Computed values

Calculations on trigonal C$_2$HfSi (P3m1, trigonal) with DFT (r2SCAN) (remark: doubtful) yield an electron effective mass m* of 0.74 m₀.

Calculations on baddeleyite-type hafnia (ε$_{biax}$ = -1.2% in the (001) plane) with DFT (r2SCAN) yield an electron effective mass m* of 1.35 m₀.

Calculations on trigonal Al$_2$Ni (P-3m1, trigonal) (uniaxial [0001] strain of -1.6%) with PW91 yield a density of states within about 0.2 eV of the Fermi energy of 0.410 states/eV per atom.

Calculations on Al2AsP (R3m) (+1.5% biaxial strain in the (11-20) plane) with GFN1-xTB (tight binding) yield a volume per atom of 22 Å^3/atom.